Simulation summary

Q: What does a fit to the RPA's screening (on r²SCAN's bands) give for RhSbAs [P21/c]?
A: The screening wave vector is 1.35 Å⁻¹.

Q: What does a fit to the RPA's screening (on r²SCAN's bands) give for zinc-blende AlAs?
A: The screening wave vector is 1.17 Å⁻¹.

Q: What does a fit to the RPA's screening (on r²SCAN's bands) give for ZnMg4O5 [C2/m]?
A: The screening wave vector is 1.48 Å⁻¹.

Task: estimate the a fit to the RPA's screening (on r²SCAN's bands) result for AgZnGaTe3 [C2221].
Answer: screening wave vector 1.16 Å⁻¹

Task: estimate the a fit to the RPA's screening (on r²SCAN's bands) result for cubic BaZrO3 [Pm-3m].
Answer: screening wave vector 1.42 Å⁻¹

Task: estimate the a fit to the RPA's screening (on r²SCAN's bands) result for SnTiO4 [P-421m].
Answer: screening wave vector 1.43 Å⁻¹

Q: What does a fit to the RPA's screening (on r²SCAN's bands) give for Mg3TeO6 [R-3]?
A: The screening wave vector is 1.42 Å⁻¹.

Q: What does a fit to the RPA's screening (on r²SCAN's bands) give for Sn2Hg3Ag4Se9 [P1]?
A: The screening wave vector is 1.19 Å⁻¹.